First-principles data

Mo2VCsO8 in P-3, no. 147, W on the Mo site (W_Mo), 1 out of 6 / HSE06 (remark: doubtful: it includes the strain energy of another functional's geometry) / energy of substitution: -0.5 eV